C15 ScIr2 in Fd-3m, cubic, Lu(Sc), 1 in 8
functional: r2SCAN
average DOS within approximately ±0.4 eV of the Fermi level: 0.750 states/eV per atom

intermetallic Ba2IrCu in R3m, rhombohedral, Au(Cu), 1 in 7
functional: PBEsol
average DOS within approximately ±0.4 eV of the Fermi level: 0.678 states/eV per atom